First-principles data

1. InAl3P4 (P-43m), Hf substituting for Al (HfAl), alloy with ordered site occupancies: HSE (remark: spin-orbit coupling matters here, and is left out; less sure for a partly filled d or f shell; the host's gap may be too narrow; this method missed its lab check) (0/+1) defect level above the top of the valence band 1.94 eV, (0/+1) defect level below the bottom of the conduction band 0.46 eV
2. luzonite Ga3AlAs4 (P-43m), Ca substituting for Ga (CaGa), alloy with ordered site occupancies: HSE (remark: not checked against measurements) (-1/0) defect level above the top of the valence band 0.18 eV, (-1/0) defect level below the bottom of the conduction band 1.50 eV
3. rutile titanium dioxide (P42/mnm), Pd substituting for Ti (PdTi), μ_tot(q = -1) = 1 μB, μ_tot(q = -2) = 2 μB: HSE (remark: depends on the cell's size) (-2/-1) defect level above the top of the valence band 2.08 eV, (-2/-1) defect level below the bottom of the conduction band 1.34 eV
4. β-Ga2O3 (C2/m), vanadium (V, which isn't a vacancy) on Ga's site, on the Ga site with 6 O neighbours at a mean 2.00 Å, net spin 0 μB at charge +2 and 1 μB at charge +1, in a metastable form at charge +2: HSE (+1/+2) defect level above the top of the valence band 1.02 eV, (+1/+2) defect level below the bottom of the conduction band 3.19 eV
5. zirconium silicate (I41/amd), complex of N substituting for O and N substituting for O (NO–NO), lowest-energy configuration for each charge state: r²SCAN (remark: the pair may not be bound; its two charges lie on unlike sites or axes; not checked against measurements) (-2/0) defect level above the top of the valence band 2.46 eV, dε(0/-2)/dP, referenced to the VBM 18 meV/GPa, pressure coefficient of the energy separation from the (0/-2) level up to the CBM 9 meV/GPa
6. Ga on B's site beside an adatom of H in free-standing monolayer h-BN: HSE (remark: such values missed their lab check) (0/+1) defect level above the top of the valence band 1.09 eV, ε(+1/0) vs. vacuum -5.47 eV, (-1/0) defect level above the top of the valence band 2.61 eV, ε(0/-1) vs. vacuum -3.96 eV
7. 4H-silicon carbide, complex of vanadium substituting for Si and S substituting for C, lowest-energy configuration for each charge state: HSE (remark: not checked against measurements) (+1/+2) defect level above the top of the valence band 1.00 eV, dε(+2/+1)/dP, referenced to the VBM 11 meV/GPa, pressure coefficient of the energy separation from the (+2/+1) level up to the CBM -8 meV/GPa
8. HZO (Pc), Sc substituting for Hf (ScHf), μ_tot(q = 0) = 1 μB, μ_tot(q = -1) = 0 μB: HSE (remark: the same atoms are lower as another defect; the host itself traps this carrier about as well) (-1/0) defect level above the top of the valence band 0.73 eV, (-1/0) defect level below the bottom of the conduction band 4.89 eV
9. β-silicon nitride, complex of Ti substituting for Si and C substituting for Si (TiSi–CSi), net magnetization 1 μB (q = -1), 0 μB (q = -2), metastable geometry for q = -1: DD-r²SCAN (remark: the spin is unsure) (-2/-1) defect level above the top of the valence band 3.94 eV, (-2/-1) defect level below the bottom of the conduction band 3.01 eV
10. PZT 50/50 (R3m), Ru substituting for Zr (RuZr): r²SCAN with HSE06 band edges (remark: less sure for a partly filled d or f shell; a charge may not be stable; the host's gap is unsure) (+3/+4) defect level above the top of the valence band 0.46 eV, (+3/+4) defect level below the bottom of the conduction band 3.42 eV, (+2/+3) defect level above the top of the valence band 0.51 eV, (+2/+3) defect level below the bottom of the conduction band 3.37 eV, (+1/+2) defect level above the top of the valence band 0.59 eV, (+1/+2) defect level below the bottom of the conduction band 3.29 eV
11. tetragonal SrTiO3 (I4/mcm), vacancy of Ti, net spin 1 μB at charge -1 and 0 μB at charge -2, in a metastable form at charge -2: HSE (remark: one charge is never the lowest (negative U); depends on the cell's size; may include a distortion of the host itself) (-2/-1) defect level above the top of the valence band 1.79 eV, (-2/-1) defect level below the bottom of the conduction band 1.56 eV
12. zinc blende aluminum phosphide, Nb substituting for Al (NbAl): r²SCAN with HSE06 band edges (remark: less sure for a partly filled d or f shell) (+1/+2) defect level above the top of the valence band 0.51 eV, (+1/+2) defect level below the bottom of the conduction band 1.78 eV, (0/+1) defect level above the top of the valence band 1.10 eV, (0/+1) defect level below the bottom of the conduction band 1.18 eV
13. In4AsP3 (P-43m), Te substituting for P (TeP), alloy with ordered site occupancies: HSE06 + a hydrogenic model with r²SCAN's band mass (remark: this method missed its lab check) (0/+1) defect level above the top of the valence band 1.15 eV, (0/+1) defect level below the bottom of the conduction band 0.00 eV
14. HfO2 (P42/nmc), Ni on Hf's site: DD-RSH-CAM (remark: less sure for a partly filled d or f shell; this method missed its lab check) (-4/-2) defect level above the top of the valence band 6.64 eV, (-4/-2) defect level below the bottom of the conduction band 0.70 eV
15. 1T-HfS2 (P-3m1), interstitial Fe: HSE (remark: a lower state may be missing; less sure for a partly filled d or f shell; this method missed its lab check) (+1/+2) defect level above the top of the valence band 1.47 eV, (+1/+2) defect level below the bottom of the conduction band 0.39 eV, (0/+1) defect level above the top of the valence band 1.79 eV, (0/+1) defect level below the bottom of the conduction band 0.07 eV
16. cubic diamond (carbon), substitutional S (SC), μ_tot(q = 0) = 0 μB, μ_tot(q = -1) = 1 μB: r²SCAN (remark: one charge would lose its carrier to a band; this method missed its lab check) (-1/0) defect level above the top of the valence band 4.43 eV, (-1/0) defect level below the bottom of the conduction band -0.07 eV
17. one extra Ni atom in organosilicate glass (SiCOH) with a 1:1 methyl:Si ratio, most stable site in each amorphous cell, cell-averaged: DD-PBE0 on r²SCAN geometries (remark: not checked against measurements; the glass is a bond-switching model) (+1/+2) defect level above the top of the valence band 3.27 eV, (-1/+1) defect level above the top of the valence band 6.58 eV
18. silicon carbodiimide nitride (Aea2), Ca substituting for Si (CaSi): HSE (remark: the carriers may be the host's own; a charge may not be stable; the host's gap may be too narrow) (+1/+4) defect level above the top of the valence band 0.56 eV, (+1/+4) defect level below the bottom of the conduction band 5.23 eV
19. cubic scandium oxide (Ia-3), Br substituting for O (BrO): HSE (remark: the host's gap may be too narrow; this method missed its lab check) (0/+1) defect level above the top of the valence band 5.01 eV, (0/+1) defect level below the bottom of the conduction band 0.71 eV, (-1/0) defect level above the top of the valence band 5.32 eV, (-1/0) defect level below the bottom of the conduction band 0.40 eV
20. alpha-Al2O3 (R-3c), Cl on O's site next to Ga on Al's site, in its lowest form at each charge: HSE (remark: not checked against measurements) (+1/+2) defect level above the top of the valence band 0.03 eV, dε(+2/+1)/dP, referenced to the VBM -16 meV/GPa, pressure coefficient of the energy separation from the (+2/+1) level up to the CBM 68 meV/GPa
21. 2H-aluminum nitride, Sr substituting for Al (SrAl), net magnetization 3 μB (q = +2), 2 μB (q = +1), metastable geometry for q = +1: r²SCAN (remark: the spin is unsure; one charge would lose its carrier to a band; this method missed its lab check) (+1/+2) defect level above the top of the valence band -0.19 eV, (+1/+2) defect level below the bottom of the conduction band 5.10 eV
22. diamond-cubic germanium, complex of a single vacancy and substitutional N (VGe–NGe), lowest-energy configuration for each charge state: DD-r²SCAN (remark: the spin is unsure) (-1/0) defect level above the top of the valence band 0.12 eV, dε(0/-1)/dP, referenced to the VBM 0 meV/GPa, pressure coefficient of the energy separation from the (0/-1) level up to the CBM 48 meV/GPa
23. Al7BN8 (Cm), Mn interstitial defect (Mn_{i}), alloy with ordered site occupancies: DD-RSH-CAM (remark: a lower state may be missing; less sure for a partly filled d or f shell; this method missed its lab check) (+2/+3) defect level above the top of the valence band 0.66 eV, (+2/+3) defect level below the bottom of the conduction band 5.23 eV, (+1/+2) defect level above the top of the valence band 3.24 eV, (+1/+2) defect level below the bottom of the conduction band 2.66 eV, (-1/+1) defect level above the top of the valence band 4.37 eV, (-1/+1) defect level below the bottom of the conduction band 1.52 eV
24. zinc blende gallium arsenide, complex of a vacancy on the As sublattice and Zn substituting for Ga (VAs–ZnGa), μ_tot(q = -1) = 1 μB, μ_tot(q = -2) = 0 μB: HSE (remark: one charge is never the lowest (negative U)) (-2/-1) defect level above the top of the valence band 1.08 eV, (-2/-1) defect level below the bottom of the conduction band 0.27 eV